Computed values

* Eu3Ga4Ge6 (C2/m): DFT (r2SCAN) ħω_p (intraband, unscreened) 1.44 eV, minimum unscreened ħω_p over polarizations 0.73 eV, energy of the lowest-lying plasmon 14.17 eV, solar absorptance of an opaque sample 50 %, luminous transmittance T_lum for a 10 nm thin film 18 %, hyperbolic window width 0.00 eV
* AlPt5Sb (P4/mmm, #123): DFT (r2SCAN) ħω_p (intraband, unscreened) 2.60 eV, energy of the lowest-lying plasmon 15.85 eV, plasmonic figure of merit −ε′/ε″ at 633 nm 0.12, solar absorptance of an opaque sample 36 %, luminous transmittance T_lum for a 10 nm thin film 12 %, hyperbolic window width 0.00 eV
* InAg4Ca3 (P4/mmm, #123): DFT (r2SCAN) ħω_p (intraband, unscreened) 4.92 eV, minimum unscreened ħω_p over polarizations 4.62 eV, energy of the lowest-lying plasmon 8.17 eV, plasmonic figure of merit −ε′/ε″ at 633 nm 1.1, solar absorptance of an opaque sample 26 %, luminous transmittance T_lum for a 10 nm thin film 38 %
* Ni5Ge (Cmmm, #65): DFT (r2SCAN) ħω_p (intraband, unscreened) 4.55 eV, minimum unscreened ħω_p over polarizations 4.28 eV, energy of the lowest-lying plasmon 18.23 eV, plasmonic figure of merit −ε′/ε″ at 633 nm 0.45, solar absorptance of an opaque sample 32 %, luminous transmittance T_lum for a 10 nm thin film 21 %